Simulation summary

DFT (r2SCAN) run on Al4Co3Ni4Si14 (No. 166) finished: computed VBM–CBM gap = 0.0 eV
HSEsol run on Be4LiMg3NaSc2Se14Zn3 (No. 6) finished: computed Eg^dir = 2.12 eV, mass per unit volume = 4.43 g cm⁻³, formation energy ΔEcp relative to the most competing phases = 59 meV/atom
DFT (r2SCAN) run on Au5Rb (No. 191) finished: bulk modulus B = 86 GPa
RPBE run on In5Rh6Ta (No. 65), (010) facet finished: DFT (RPBE) adsorption energy for H* = -0.17 eV, DFT (RPBE) adsorption energy for S* = -0.58 eV, RPBE adsorption energy of H relative to that of S = 0.41 eV
hybrid DFT (HSE06) run on Ce2Ge4O16PbTh (No. 1) finished: computed VBM–CBM gap = 2.4 eV
DFT (r2SCAN) run on MnCoPtSn (P42/mmc) finished: elastic shear modulus = 62 GPa, Young's modulus E = 164 GPa
DFT (r2SCAN) run on Ba6In2O18Ta3Tl (No. 87) finished: net magnetization = 0.0 Bohr magnetons per atom
learned potential, on a structure that it relaxed and DFT didn't run on C11b NbSi2 (I4/mmm), (001) surface, slab: large finished: hydrogen adsorption energy predicted by a machine-learning interatomic potential on a structure optimised by the potential rather than by DFT = -0.48 eV
DFT (r2SCAN) run on AcGeSn (No. 63), (151) facet finished: work function Φ = 3.0 eV
DFT (r2SCAN) run on AgCu4ZnO8 (I-4m2), (001) surface finished: r²SCAN ΔE_ads(F) = 0.32 eV
hybrid DFT (HSE06) run on N4Si2Ti (No. 166) finished: computed Eg^dir = 2.94 eV
hybrid DFT (HSE06) run on LN-type O3SnZn finished: volume = 11 Å^3/atom
r2SCAN+rVV10 run on As2RaSn (No. 140), (112) facet finished: surface formation energy = 0.6 J m⁻²
DFT (r2SCAN) run on LaGd5Al6O18 (P21/m) finished: volume = 10 Å^3/atom
DFT (r2SCAN) run on GeSiV6 (No. 200), (111) facet finished: surface formation energy = 2.5 J m⁻²
DFT (r2SCAN) run on BNZr4 (No. 65) finished: volume = 17 Å^3/atom
DFT (r2SCAN) run on Cs2NaGdH2F4 (P-3m1) finished: ΔEf = -2.5 eV/atom
DFT (r2SCAN) run on AlN6W3 (No. 193) finished: mass per unit volume = 10.06 g cm⁻³, energy of cohesion = 6.08 eV/atom, DOS at EF = 0.42 per eV per atom
DFT (r2SCAN) run on AlCo3Fe2 (No. 164) finished: mass per unit volume = 7.67 g cm⁻³, formation energy ΔEcp relative to the most competing phases = -4 meV/atom, energy of cohesion = 4.86 eV/atom, DOS at EF = 0.18 per eV per atom
DFT (r2SCAN) run on Ta2Ti (No. 136) finished: elastic shear modulus = 40 GPa, Young's modulus E = 112 GPa
hybrid DFT (HSE06) run on BLiS4Zn2 (No. 82) finished: computed VBM–CBM gap = 3.9 eV
DFT (r2SCAN) run on Ni6SbSn (No. 123), (112) facet, nonmagnetic calculation finished: surface formation energy = 1.4 J m⁻²
HSEsol run on KMg15Zn15GaTe32 (P1) finished: net magnetization = 0.0 Bohr magnetons per atom
DFT (r2SCAN) run on Mg2CdS3 (Fdd2), (010) surface finished: ionization energy = 6.6 eV